r2SCAN run on Mn6Cu2Ga (space group I4/mmm, tetragonal) finished: maximum local magnetic moment = 3.74 Bohr magnetons, saturation magnetisation μ_0M_s = 0.00 T, magnitude of the spin polarisation P at the Fermi energy = 0.00 %, lowest energy among non-FM spin configurations, referenced to FM = -236 meV per magnetic atom
r2SCAN+rVV10 run on Hg2PoS (space group R3m, rhombohedral) finished: atomic volume = 31.4 A^3/atom
HSE06+D3 run on ZnCrTiSe3S (space group P41, tetragonal) finished: calculated electronic band gap = 1.04 eV
r2SCAN run on SrTiNb2N5 (space group P21/m) finished: ρ = 5.45 g/cm3, E_hull (compound itself excluded from the hull) = -28 meV atom⁻¹, cohesive energy per atom = 6.19 eV/atom, DOS at the Fermi level = 0.10 per eV per atom
r2SCAN run on SrW5Si (space group I4/mmm, tetragonal) finished: formation energy per atom = 0.04 eV/atom
r2SCAN run on MgGa2GeN4 (space group Pc, monoclinic) finished: net magnetic moment μ = 0.00 μB per atom
LDA+U, by the generalised Bloch theorem run on MnFeIn2O6 (space group R3m, rhombohedral) finished: spin-spiral period length 2π/q via the generalized Bloch theorem (GBT) = 10 angstrom
r2SCAN+rVV10 run on ZnRuF7 (space group C2221) finished: formation energy per atom = -2.18 eV/atom